{"formula": "gas-phase reaction MoHCl⁻ → MoCl + H⁻", "xc": "ωB97M-V//ωB97X-D3(BJ)", "remark": "not checked against measurements", "D(0 K) [eV]": 3.46}
{"formula": "Si0.5Ge0.5(100), with OH on each dimer's Si and H on its Ge, on alternate sides of the row", "case": "surface Si atom (bonded to Si and Ge, and to 2 O of the adsorbate; 1.3 Å below the adsorbate-free surface's top heavy atom) beside reacted H2O2 (split into O (on Si), OH (on Si) and H2O (with OH from the slab, with no bond to the surface)), coverage 0.82 per nm²", "xc": "r²SCAN on r²SCAN+rVV10 geometries", "remark": "one random arrangement of the alloy; other products may be lower", "ground-state Bader charge of Si [e]": 1.74, "Bader charge of Si with the core hole (hole charge included) [e]": 1.15}
{"formula": "Mo vacancy on Al/Mo-terminated A15 Mo3Al(211)", "case": "lowest-energy termination, no surface reconstruction", "xc": "RPBE", "remark": "the same calculation in r2SCAN missed its lab check on pure metals' adatoms; a lower path may exist; this ideal face wouldn't be stable in equilibrium", "diffusion barrier Em along [01-1] [eV]": 2.97, "effective diffusion barrier along [01-1], formation energy plus migration barrier, stoichiometric crystal at 300 °C [eV]": 3.28}
{"formula": "Si nitride Si-N bond cleavage by F⁻ (Si(NH2)3-NHSi(OH)3 cluster, water as solvent)", "case": "3 additional explicit H₂O, etchant at 1 mol L⁻¹, associative reaction path", "xc": "LC-ωPBE-D3(BJ)/SMD//B3LYP-D4", "remark": "this method missed its lab check", "G(INT4, adduct) − G(separated reactants) at 25 °C [kJ/mol]": 26.5, "free energy of TS5 (Si-N bond breaking) at 25 °C with respect to the separated reactants [kJ/mol]": 38.4, "Gibbs free energy of the product complex relative to the separated reactants at 25 °C [kJ/mol]": -26.2}
{"formula": "the aqueous cleavage of the Ge-H bond of GeH(SiH3)2-H (a cluster model of SiGe) by HF2⁻", "case": "3 further explicit waters, etchant at 1 mol/L, direct path with no adduct", "xc": "B3LYP-D4/C-PCM", "remark": "this method missed its lab check; ωB97M-V's barriers for Ge and SiGe are far above those from measured etch rates", "rise in G at 25 °C evaluated between the same two points as the ωB97M-V barrier [kJ/mol]": 138.9}
{"formula": "gas-phase reaction AgH⁻ → Ag⁻ + H", "xc": "ωB97M-V//ωB97X-D3(BJ)", "remark": "not checked against measurements", "D(0 K) [eV]": 1.75}
{"formula": "amorphous In-Ga-Zn-O (In:Ga:Zn = 1:2:1)", "case": "Ga atom (with a share of the trapped electrons; neighbours O at 1.87, 1.87 and 1.91 Å; nearest metal In at 2.67 Å; 1.76 Å from the defect) at an O vacancy (charge 0; the missing O was bonded to 1 In, 2 Ga and 1 Zn; nearest metals In at 1.4 Å, Ga at 1.8 Å, Zn at 2.5 Å, Ga at 2.5 Å and Ga at 3.5 Å)", "xc": "r²SCAN", "remark": "a learned potential made the glass", "s-electron gain inside the atomic sphere vs. the same atom with no defect": 0.08}
{"formula": "[Co(H2O2)(O2)(H2O)4]+ in aqueous media", "case": "octahedral, quintet, ligand bound by 1 O and 1 OH, protonated at O and coordinated O; ligand, in any protonation state: peroxide", "xc": "B3LYP-D4/C-PCM with no outer waters", "remark": "a ligand is largely a radical, so the oxidation state is only formal", "bond distance R(Co–O) to the ligand [Å]": 2.086, "bond length from Co to the ligand's OH [Å]": 2.155, "distance from Co to the nearest coordinated water oxygen [Å]": 2.092, "longest Co–OH2 bond length [Å]": 2.147}
{"formula": "gaseous Al(CH3CH(CH2)CH3)F2", "case": "10 Pa in a N2 background of 100 Pa", "xc": "unimolecular rate theory on ωB97M(2)//PBE0-D3(BJ)", "remark": "the same calculation in ωB97M-V missed its lab check on main-group rates; faster routes may be missing", "log10 of the total unimolecular decomposition rate constant in s⁻¹ at 100 °C, one-step channels": -10.0, "log10 of the total unimolecular decomposition rate constant in s⁻¹ at 200 °C, one-step channels": -5.1, "log10 of the total unimolecular decomposition rate constant in s⁻¹ at 300 °C, one-step channels": -1.8, "log10 of the total unimolecular decomposition rate constant in s⁻¹ at 400 °C, one-step channels": 0.5, "T(k_tot = 0.01 s⁻¹) for one-step unimolecular decomposition [°C]": 295}
{"formula": "clean Ru(0001) surface", "case": "reaction [C6H5N]H* + Ta(NMe2)5 → [C6H5N]Ta(NMe2)4* + HNMe2 (Ta(NMe2)5 = pentakis(dimethylamido)tantalum) at a full inhibitor layer of aniline (bound by aniline → C6H6N* + ½ H2; 1.9 per nm²), less one molecule per cell,, 1.57 nm² surface unit cell, gas-phase pressure of 10 Pa", "xc": "transition-state theory on optB88-vdW//r²SCAN+rVV10", "remark": "not checked against measurements; with estimated vibrations", "common logarithm of the forward reaction rate coefficient (per second, from the adsorbed state) at 250 °C": -1.4}
{"formula": "interstitial molecular O2 in amorphous gallium zinc oxide (Ga:Zn = 1:5)", "xc": "HSE06", "remark": "a learned potential made the glass; not checked against measurements, and a related check on crystals missed", "std. dev. of the (0/-2) CTL over sites bordering voids [eV]": 0.21, "std. dev. of the (0/-1) CTL over sites bordering voids [eV]": 0.22, "std. dev. of the (-1/-2) CTL over sites bordering voids [eV]": 0.24}
{"formula": "amorphous InGaZnO4", "case": "O atom (bonded to 1 In, 2 Ga and 1 Zn; 3.01 Å from the defect) at an O vacancy holding one H (charge -1; as H on metal; the missing O was bonded to 1 In and 3 Zn; nearest metals In at 1.4 Å, Zn at 2.2 Å, Zn at 2.4 Å, Zn at 3.0 Å and In at 3.2 Å)", "xc": "r²SCAN", "remark": "such values missed their lab check; a learned potential made the glass; metals trap two of the electrons, and in HSE06 such forms are almost never as stable as charge +1; includes a lasting rearrangement of the glass", "¹⁷O NMR quadrupolar coupling parameter C_Q [MHz]": -1.46, "EFG asymmetry parameter η": 0.82}
{"formula": "A-type La2O3", "case": "zinc replacing lanthanum, total magnetic moment 1 μB for q = 0 and 0 μB for q = -1", "xc": "HISS", "remark": "the same atoms are lower as another defect", "configuration coordinate displacement ΔQ for the 0/-1 transition [amu^½ Å]": 3.66, "max. atomic displacement, 0/-1 [Å]": 0.24}
{"formula": "SiC", "sg": "P63mc", "case": "Ge on C's site at the quadruple Shockley stacking fault (4,4) on (0001), 4H polytype, Zhdanov numbers counted towards the Si face, charge 0", "xc": "PBEsol on rescaled r²SCAN geometries (VASP)", "remark": "not checked against measurements", "segregation energy E_seg from a cubic site in the bulk to the site nearest the stacking-fault plane (negative values indicate attraction) [eV]": -0.003}
{"formula": "a 2-atom Ag cluster on bare β-Si3N4(0001)", "case": "lowest form found, unreacted with the surface", "xc": "PBEsol", "remark": "the same calculation in r2SCAN+rVV10 missed its lab check; the surface is metastable, as it has a lower form; the flat form isn't level", "average adatom–adatom binding energy per atom of the cluster, isolated-adatom reference (positive = attractive) [eV]": 0.15, "adatom detachment energy (one atom, final state an isolated adatom) [eV]": 0.30, "E_f/atom, referenced to the bulk metal [eV]": 0.51, "per-atom atomisation energy of the adsorbed cluster into gas-phase atoms, leaving the clean slab [eV]": 2.57}
{"formula": "O2 adsorbed on the clean m-HfO2(001) surface", "case": "molecularly adsorbed at 0.95 per nm²", "xc": "HSE06-D3//r²SCAN+rVV10", "remark": "not checked against measurements; the surface is metastable, as it has a lower form", "adsorption energy E_ads (negative = exothermic) [eV]": -0.19}
{"formula": "SiH3(NiPr2) adsorbed on bare Ir(111)", "case": "coverage 0.98 per nm², intact", "xc": "r²SCAN+rVV10", "remark": "this method missed its lab check; at best metastable, as a reacted form is lower in r2SCAN+rVV10", "adsorption energy E_ads (negative = exothermic) [eV]": -0.94}
{"formula": "hydroxylated anatase TiO2 (001) facet with 4.7 singly coordinated OH groups per nm²", "case": "C atom (in C9H21O6Ti; bonded to 2 O and 2 C) of the adsorbed product of the step O-Ti(OiPr)3* + O3 → O-Ti(OiPr)2(OCMe2-OOOH)* (earlier: Ti(OiPr)4 binds at O-H and loses OiPr as iPrOH), surface coverage 0.78 nm⁻²", "xc": "PBEsol ΔSCF on r²SCAN+rVV10 geometries", "remark": "not checked against measurements; the real surface's full reconstruction is left out; the product may have lower forms", "core-level C 1s binding-energy shift (relative to C bonded to H, O and 2 C in gaseous Ti(OiPr)4) [eV]": 1.22}
{"formula": "wurtzite GaN", "case": "phosphorus replacing nitrogen adjacent to calcium replacing gallium, charge +1, C1 symmetry, local vibrational mode: the 3rd highest of 3, in a phonon gap", "xc": "HSE06 at r²SCAN's lattice", "remark": "its lab check passed, but had no case like this", "harmonic vibrational frequency [1/cm]": 445}
{"formula": "amorphous In-Ga-Zn-O (In:Ga:Zn = 1:1:2)", "case": "O atom (bonded to 2 In and 1 Ga at 1.89 to 2.11 Å), melt-quench model no. 3, without defects", "xc": "r²SCAN with semicore states", "remark": "such values missed their lab check; a learned potential made the glass", "¹⁷O NMR quadrupolar coupling parameter C_Q [MHz]": 5.53}
{"formula": "a-In-Ga-Zn-O (In:Ga:Zn = 2:1:2) containing an O_i defect", "case": "at a site where it rests at charge 0 as a peroxide ion, with O bonded to Zn at 1.99 Å, Zn at 1.99 Å, and O bonded to Zn at 1.96 Å, In at 2.24 Å, Fermi level at the conduction band minimum, against ½O2", "xc": "HSE06 (relaxed in HSE06)", "remark": "a learned potential made the glass; not checked against measurements, and a related check on crystals missed; one site in one model; a lower form of another sort isn't counted; the glass itself moved as HSE06 relaxed it", "formation energy at charge -1 [eV]": 0.49}
{"formula": "amorphous In-Ga-Zn-O (In:Ga:Zn = 5:1:3)", "case": "In atom (bonded to 6 O; to 5 O without the defect; 3.82 Å from the defect) at interstitial H (charge -1; as H on metal; nearest metals In at 1.9 Å, In at 2.1 Å, Ga at 2.2 Å, Zn at 3.0 Å and Zn at 3.1 Å)", "xc": "HSE06 on r²SCAN geometries", "remark": "such values missed their lab check, which had only other elements; a learned potential made the glass; usually not the lowest form at this charge", "¹¹⁵In quadrupolar coupling constant C_Q [MHz]": -181}
{"formula": "bulk SiGe (F-43m) in which P substitutes for 6.25% of the Si (N_P = 1.5×10²¹ cm⁻³)", "case": "periodically doped ordered alloy, neutral impurities, r2SCAN cell parameters from before doping, excluding SOC", "xc": "r²SCAN", "remark": "the same calculation in HSE06 missed its lab check; the sampled k-points may miss some valleys", "optical effective mass for the same electron doping modelled by a uniform neutralising background instead of dopants [mₑ]": 0.392, "Drude plasma frequency of the pristine host with the same electron concentration and a uniform compensating background [eV]": 2.27}
{"formula": "reaction Ta((CH3)3CN)(N(CH3)2)2(NH)* → Ta((CH3)3CN)(HN(CH3)2)(N(CH3)2)N* on N-terminated ε-TaN(10-11)", "xc": "harmonic transition-state theory on RPBE//rev-vdW-DF2", "lg(k_fwd/s⁻¹) at 200 °C": 2.4, "lg(k_fwd/s⁻¹) at 300 °C": 4.4, "lg(k_fwd/s⁻¹) at 400 °C": 5.7, "log10 kr (s⁻¹) for the reverse reaction at 300 °C": 3.5}
{"formula": "V_O in TiN(001)/m-HfO2(010)/TiN(001) with 3.7 additional O/nm²", "case": "interface #2, 4.7 Å from the electrode's outermost atomic layer, in the monoclinic phase of HfO2, CN = 3 (Hf), 9.4×10¹³/cm²", "xc": "LAK", "remark": "one site in one model; only metastable here; includes a wider rearrangement of the stack; not checked against measurements", "E_form (EF = electrode Fermi level, μ referenced to molecular O2) [eV]": 6.30, "gettering energy of this site's O into the electrode on an inner N site, the N moving towards the interface or into it (negative if exothermic) [eV]": 7.57, "ΔE_scav for O from this site into a N vacancy already present in the electrode (< 0 favourable) [eV]": 2.12, "O transfer energy from this site to the nearer interface (negative = favourable) [eV]": 4.03}
{"formula": "the gas-phase dissociative electron attachment e⁻ + TiCl3(OiPr) → TiCl3⁻ + OiPr", "xc": "ωB97M-V//ωB97X-D3(BJ)", "remark": "not checked against measurements", "thermodynamic energy threshold E_thr at 0 K [eV]": 1.77}
{"formula": "C54-TiSi2(111) slab with one W atom substituted at the Ti site 1.8 Å below its Si-terminated surface", "case": "c > b > a cell setting", "xc": "BEEF-vdW on rescaled rev-vdW-DF2 geometries", "remark": "the same calculation in rev-vdW-DF2 missed its lab check on pure metals; the clean surface is partly reconstructed", "E_sub (W replacing Ti, solid W and Ti as references) [eV]": 1.15, "ΔE_seg (this site minus the equivalent site at 4.7 Å depth) [eV]": 0.42}
{"formula": "porous methylated silica glass (SiCOH) containing two CH3 groups per three Si (modeled by Si27C18O45H54)", "case": "one N2 molecule, at the limiting aperture of a single model cell, centered 2.7 Å from the closest atom of the undeformed glass, with a nearest contact of 2.87 Å from diffusant N to network H", "xc": "PBE0-D3(BJ) on r²SCAN+rVV10 geometries", "remark": "not checked against measurements; the glass is a bond-switching model; the top is approximate, as no saddle converged", "permeation barrier (highest point on the lowest-barrier path through the glass, relative to the free gas) [eV]": -0.15, "diffusion energy barrier ΔE_diff (top of the easiest pathway through the glass, with the lowest-energy site as zero) [eV]": 0.06}
{"formula": "cubic Li2IrIn", "sg": "F-43m", "xc": "r²SCAN", "a [Å]": 6.264}
{"formula": "Si(100)-p(2×2) + 3.4 Cl/nm², adsorbed on the bare buckled-dimer surface", "case": "reaction HCl(g) → Cl(surface) + 1/2 H2(g), 1.18 nm² supercell", "xc": "HSE06//r²SCAN+rVV10", "remark": "r2SCAN+rVV10 missed its lab check on metals", "average ΔE of reaction over the coverage range from zero to the present coverage [eV]": -1.68}
{"formula": "gaseous MoBr4", "case": "name: molybdenum tetrabromide", "xc": "B2GP-PLYP-D3(BJ)//ωB97X-D3(BJ)", "remark": "not checked against measurements", "vertical ionization potential [eV]": 8.12, "first adiabatic ionization energy [eV]": 8.10, "electron affinity at the fixed neutral geometry [eV]": 2.00, "adiabatic electron affinity Eea [eV]": 2.67, "vertical detachment energy of the anion [eV]": 3.22}
{"formula": "Ru(0001) (clean) vs. a-HfO2 (6.7 OH nm⁻²)", "case": "initial uptake of dichlorobis(cyclopentadienyl)hafnium after the inhibitor acetylacetone (enol) (100 Pa; a layer with a one-molecule gap in each cell wherever it stays), precursor partial pressure 10 Pa", "xc": "transition-state theory on optB88-vdW//r²SCAN+rVV10 (no better than guessing on published processes)", "remark": "r2SCAN+rVV10 missed its lab check on sticking probabilities; first steps on ideal surfaces, not a film's selectivity; one patch of a glass that a learned potential made; the limits are for a further step that takes 1 s or no time; this approach missed its lab check on selectivity; uptake on HfO2 may be too low; uptake on Ru(0001) is rough", "lower bound on the orders of magnitude by which uptake is faster on Ru(0001) than on HfO2 at 150 °C": 5.9, "lower bound on the orders of magnitude by which uptake is faster on Ru(0001) than on HfO2 at 250 °C": 4.2, "lower bound on the orders of magnitude by which uptake is faster on Ru(0001) than on HfO2 at 350 °C": 3.4, "upper bound of log_10(r_Ru(0001)/r_HfO2), r = uptake rate, at 150 °C": 15.4, "upper bound of log_10(r_Ru(0001)/r_HfO2), r = uptake rate, at 250 °C": 15.3, "upper bound of log_10(r_Ru(0001)/r_HfO2), r = uptake rate, at 350 °C": 14.9}